First-principles data

We ran r2SCAN on an Au substitutional on Zn (site 1 of 2) in zinc diarsenide [No. 14] (1 out of 16) and found that its lattice constant a is 9.337 Å, its lattice constant b is 7.730 Å, its lattice constant c is 7.945 Å, its mean distance from the doped site to its 4 nearest neighbours is 2.490 Å and its change in volume per atom is 0.410 %.
We ran SCAN+rVV10 on a (11$\bar{2}$0)-oriented surface of CaPdAgZn [No. 160] (slab thickness = 8.8 Å) (remark: doubtful: it includes the strain energy of another functional's geometry) and found that its surface energy is 1.11 J/m2.
When TiNb3C3 [R3m] is calculated with PBEsol, the volume is 12.0 Å³/atom.
We ran SCAN+rVV10 on Hf$_2$TaSe$_6$ [No. 148] and found that its volume is 23.9 Å³/atom.
When L12 Pt$_3$Sn [No. 221] is calculated with r2SCAN, the lattice constant a is 4.025 Å, the density is 17.92 g/cm³, the mean distance to the nearest neighbour is 2.846 Å and the shortest distance between two atoms is 2.846 Å. Experimentally, it has a = 4 Å (L1_2).
When a (001)-oriented surface of La$_3$Ru$_2$Cu$_4$ [No. 12] (slab thickness = 8.0 Å) is calculated with TASK, the density of states within about 0.2 eV of the Fermi level is 0.368 states/eV per atom.
We ran vdW-DF-C09 on a P substitutional on N (next to 6 Ta) in Ta$_2$MoN$_3$ [No. 187] (1 out of 12) (remark: doubtful: it includes the strain energy of another functional's geometry) and found that its substitution energy is 3.74 eV.
We ran AM05 on a (110)-oriented surface of Heusler HfNi$_2$Ga (slab thickness = 6.4 Å) and found that its work function is 3.70 eV.